Simulation summary

Q: What does PBEsol give for the (010) surface of Sc2InN3 in Pmmn (9.1 Å film)?
A: The surface energy γ is 1.1 J/m2.

Q: What does BEEF-vdW give for the (100) surface of Ti2Cu3Al in Cmmm (8.3 Å film) (remark: doubtful: it includes the strain energy of another functional's geometry)?
A: The surface energy γ is 1.6 J/m2.

Task: estimate the HISS result for the (110) surface of NiAl₅ in P4/mmm (3.9 Å film) (remark: doubtful: it includes the strain energy of another functional's geometry).
Answer: surface energy γ 1.4 J/m2

Q: What does r²SCAN give for the (101̄0) surface of RbK₄CuSb₂ in R3̄m (8.5 Å film)?
A: The surface energy γ is 0.4 J/m2.

Q: What does r²SCAN give for the (112̄0) surface of Nb₄B₂SnAs in P6̄m2 (8.3 Å film)?
A: The surface energy γ is 2.5 J/m2.

Task: estimate the HSE06 result for the (110) surface of Ag₇Cu₃ in P4/mmm (4.0 Å film) (remark: doubtful: it includes the strain energy of another functional's geometry).
Answer: surface energy γ 1.0 J/m2

Q: What does SevenNet-0 (machine-learned potential) give for the (112̄0) surface of IrRh₂Pt in R3̄m (5.4 Å film)?
A: The surface energy γ is 2.0 J/m2.

Task: estimate the HSE06 result for the (010) surface of V5Mo in C2/m (8.5 Å film) (remark: doubtful: it includes the strain energy of another functional's geometry).
Answer: surface energy γ 2.7 J/m2

Task: estimate the HSE06 result for the (112̄0) surface of Ca₅Mg in P6̄m2 (3.8 Å film) (remark: doubtful: it includes the strain energy of another functional's geometry).
Answer: surface energy γ 0.5 J/m2

Q: What does PBEsol give for the (001) surface of Sc3Mo4 in I4/mmm (12.6 Å film)?
A: The surface energy γ is 0.9 J/m2.

Task: estimate the HSE06 result for the (010) surface of RuIrCo₃ in Imm2 (3.5 Å film) (remark: doubtful: it includes the strain energy of another functional's geometry).
Answer: surface energy γ 2.1 J/m2

Task: estimate the optB88-vdW result for the (010) surface of Hf2TiMoN2 in Amm2 (3.7 Å film) (remark: doubtful: it includes the strain energy of another functional's geometry).
Answer: surface energy γ 2.7 J/m2

Task: estimate the BLYP result for the (111) surface of L12 TiAl3 in Pm-3m (4.6 Å film) (remark: doubtful: it includes the strain energy of another functional's geometry).
Answer: surface energy γ 0.7 J/m2

Q: What does PBEsol give for the (101) surface of RuRh₄Al₅ in P4/mmm (8.7 Å film)?
A: The surface energy γ is 3.0 J/m2.

Task: estimate the PET-OMat-S (machine-learned potential) result for the (001) surface of Co₂PdNi₂ in I4/mmm (8.8 Å film).
Answer: surface energy γ 2.2 J/m2

Task: estimate the MACE-MPA-0 (machine-learned potential) result for the (110) surface of Ca5Ga in P4/mmm (10.6 Å film).
Answer: surface energy γ 0.5 J/m2

Task: estimate the HSE06 result for the (010) surface of ScPd₆Ga₂ in C2/m (6.7 Å film) (remark: doubtful: it includes the strain energy of another functional's geometry).
Answer: surface energy γ 1.2 J/m2

Task: estimate the HSEsol result for the (101̄0) surface of Sc₃NiAu₂ in P3̄m1 (8.0 Å film) (remark: doubtful: it includes the strain energy of another functional's geometry).
Answer: surface energy γ 1.5 J/m2

Q: What does vdW-DF2 give for the (101) surface of La₂Y₄Sn₃O₂ in I4/mmm (4.6 Å film) (remark: doubtful: it includes the strain energy of another functional's geometry)?
A: The surface energy γ is 0.9 J/m2.

Q: What does PBEsol give for the (101) surface of Ti₅Rh₄Pt in P4/mmm (11.4 Å film)?
A: The surface energy γ is 2.4 J/m2.

Q: What does MACE-MPA-0 (machine-learned potential) give for the (100) surface of In₅Cl₃I₂ in C2/m (12.7 Å film)?
A: The surface energy γ is 0.1 J/m2.

Q: What does SevenNet-l3i5 (machine-learned potential) give for the (101̄0) surface of ScCo₂ in P6₃/mmc (4.1 Å film)?
A: The surface energy γ is 1.6 J/m2.

Q: What does r²SCAN+SOC give for the (112̄0) surface of Ta₂AlC MAX phase (7.7 Å film) (remark: doubtful: it includes the strain energy of another functional's geometry)?
A: The surface energy γ is 3.0 J/m2.

Task: estimate the r²SCAN result for the (101) surface of Co4Pt5Cu in P4/mmm (10.6 Å film) (remark: doubtful: the cells may differ in a second way, such as a distortion that only some of them made, so their differences needn't come from the stated change).
Answer: surface energy γ 2.1 J/m2